The (110) surface of Hf2VPt (P4/mmm) (9.2 Å film) was studied in PBEsol, where its magnetic moment per atom equals 0.2 Bohr magnetons per atom.
NiLaSrO₄(100) (I4mm) (slab thickness = 5.7 Å) was studied in HSE12, where its magnetic moment per atom equals 0.1 Bohr magnetons per atom.
Within r²SCAN, GaCoRuMn(110) (F4̄3m) (slab thickness = 6.1 Å) is found to have a magnetic moment per atom of 1.3 Bohr magnetons per atom.
Al₃NiCo₂(112̄0) (P3m1) (slab thickness = 4.0 Å) was studied in HSE06, where its magnetic moment per atom equals 0.5 Bohr magnetons per atom.